Crystal; Space group; Method; Result; experiment
Cd3(BO3)As; R3c, #161; HSE06; calculated electronic band gap 1.63 eV; -
AlHfF7; Cmme, #67; DD-r²SCANH with spin-orbit coupling; DD-r2SCANH minimum direct gap minus fundamental gap 0.17 eV; -
Lu4Os; I4/mmm, #139; PBEsol; "calculated density 12.32 g/cc; Fermi-level density of states 0.86 per eV per atom"; -
MoTe2O7; Pmn21, #31; r²SCAN+D4; "calculated density 4.85 g/cc; formation energy with respect to competing phases 34 meV/atom"; -
GaH2Br5; P1; HSE06 with spin-orbit coupling; "fraction of the CBM spin texture along a single axis (HSE06) 95 %; spin splitting at the bottom of the conduction band with the HSE06 hybrid functional 0.000 meV; bandgap calculated using HSE06 with SOC 4.61 eV; HSE06 share of the spin texture along one axis near the VBM 74 %; HSE06 spin splitting at the valence band maximum 3 meV; CBM Rashba splitting coefficient calculated with HSE06 0.06 eV Å"; -
cadmium gallium telluride (CdGa2Te4); P-42m, #111; r²SCAN+rVV10; calculated electronic band gap 1.00 eV; -
BaIn2; Imma, #74; r2SCAN; "hyperbolic bandwidth 0.00 eV; metric chroma (C*) 2; perceptual lightness L* 82; a* 0.00; CIELAB b* -2; lowest plasma energy Ep over electric-field directions 1.79 eV"; -
rock-salt TiN; Fm-3m; r2SCAN; calculated electronic band gap 0.00 eV; band gap 0 eV (rock-salt (B1), a metal, no gap)